Computed values

crystal, symmetry, system, functional, remark, result
Ir6Al2B, -, "(111) film, about 9 Å thick (on the ordered crystal's own axes), with Cd for the outermost Al", HSE06, -, "near-Fermi-level density of states (DOS, window half-width ≈ 0.2 eV) 0.602 states/eV per atom"
HfZr2C3, I4/mmm, -, r²SCAN, -, volume 12.9 A^3/atom
Cs2TeCl4I2 (1 0 1) surface, "I4/mmm, #139", 6.3 Å film, HSE06, -, computed lowest direct bandgap 3.006 eV
MgMn2O8, P-3m1, "sheet, 3 layers", LDA+U, -, electron affinity χ 6.74 eV
Mg3ZnO4, C2/c, "Na substituting for Mg (site 2 of 2), 1 in 12", r²SCAN, -, lattice parameter a 10.40 Å; cell parameter along the b axis 5.966 Å; c 5.213 Å; average of the 6 shortest interatomic distances from the doping site 2.225 Å; relative change in volume per atom 1.054 %
ordered RuGe0.5Si0.5, "Fm-3m, #225", "neutral antisite Ge on the Ru sublattice, 32-atom cell", r2SCAN+rVV10, -, "near-Fermi-level density of states (DOS, window half-width ≈ 0.4 eV) 0.279 states/eV per atom"
VNbO4 (1 1 0) surface, "C2/m, #12", 3.7 Å film, HSE06, -, mean NN distance 1.875 Å; slab thickness between the outermost nuclei 2.996 Å; closest atom–atom distance 1.801 Å
FrSnTe3, "P-1, #2", "substitutional Pb impurity at the Sn site, 1 in 6", PBEsol, -, substitution energy 0.30 eV
La2ZrO5, "Cmcm, #63", "neutral O monovacancy (next to 3 La and 1 Zr), 32-atom cell", HSE06, -, computed largest energy gap near the Fermi level 3.686 eV; computed HOMO-LUMO energy gap ΔE_HL 1.475 eV
Ca4In2O, "I4_1/amd, #141", "substitutional Sr impurity at the Ca site (13-fold site), 1 in 16", r2SCAN+rVV10, doubtful: it includes the strain energy of another functional's geometry, substitution energy 0.35 eV
Ti2Ga, "I4/mmm, #139", "neutral Ga monovacancy, 27-atom cell", PBEsol, -, "near-Fermi-level density of states (DOS, window half-width ≈ 0.4 eV) 0.872 states/eV per atom"
Co2Pd2Ni5, "C2/m, #12", -, r2SCAN+rVV10, -, volume 11.5 A^3/atom
ordered Sn0.5Ge0.5O, "Pc, #7", -, SevenNet-0 (machine-learned potential), doubtful: it includes the strain energy of another functional's geometry, ΔH_f -1.29 eV/atom
PdAu2Sn6, C2/m, "(100) surface, 20.2 Å film", HSE06, -, "near-Fermi-level density of states (DOS, window half-width ≈ 0.2 eV) 0.386 states/eV per atom"
Mo9NiSi6, "C2, #5", -, optB88-vdW, -, "near-Fermi-level density of states (DOS, window half-width ≈ 0.4 eV) 0.631 states/eV per atom"
Fe8Zn, "I4/mmm, #139", -, PET-OMat-S (machine-learned potential), -, lowest q = 0 optical phonon frequency ν_opt (minus sign if imaginary) 101.5 cm^-1
Ba2MgSbO6, "Fm-3m, #225", -, r²SCAN, -, lattice parameter a 8.194 Å
ordered Cd0.4Zn0.6S0.6Se0.4 (11-20) surface, "R3m, #160", 4.0 Å film, HSE06, -, electron affinity χ 3.30 eV
NbVI6, P-31m, -, r2SCAN0, -, max. atomic spin moment m_s 2.607 μB
Ag2CuSnSe4 (1 0 0) surface, "I-42m, #121", 14.2 Å film, r²SCAN, -, work function 5.15 eV
MnCu4In (10-10) surface, "P6_3mc, #186", 4.2 Å film, HSE12, -, computed bandgap 0.00 eV
SrPd4Ag, "F-43m, #216", "neutral Ag monovacancy, 24-atom cell, from the pure elements", HSE06, doubtful: it includes the strain energy of another functional's geometry, formation enthalpy 0.71 eV
FeCo10Ni, "Pmm2, #25", -, BEEF-vdW, -, "near-Fermi-level density of states (DOS, window half-width ≈ 0.4 eV) 0.979 states/eV per atom; DOS spin polarization near E_F -57.62 %; max. atomic spin moment m_s 2.427 μB"
PtAg2Cu3, R3m, "(11-20) surface, 4.1 Å film", HSE06, -, computed bandgap 0.00 eV
In2Al, C2/c, "Cd substituting for Al, 1 in 8", PET-OMat-S (machine-learned potential), -, substitution energy -0.15 eV
Ca2MgO3, P-3m1, -, HSE06, -, computed largest energy gap near the Fermi level 5.738 eV; computed HOMO-LUMO energy gap ΔE_HL 5.738 eV
ScNi2P2, "I4/mmm, #139", -, PBEsol, -, volume 12.7 A^3/atom
BaCF (0 1 0) surface, "C2/m, #12", 10.8 Å film, HSE06, -, E_surf 0.51 J/m²
Zr4CO, "P2/m, #10", -, PBEsol, -, Debye characteristic temperature from elastic data 363.2 K
double perovskite Sr2AlNbO6, -, "substitutional Cu impurity at the Nb site, 1 in 4", PBEsol, -, substitution energy 11.22 eV
Zn2SiO4 (1 0 0) surface, "I-42m, #121", 9.4 Å film, MACE-MPA-0 (machine-learned potential), -, E_surf 0.80 J/m²
GaAl2B2N5, "Imm2, #44", -, r²SCAN, doubtful, orientationally averaged effective hole mass (harmonic average) 0.685 m0